NaScSTe (Cc) by r2SCAN+SOC → E_f -1.61 eV per atom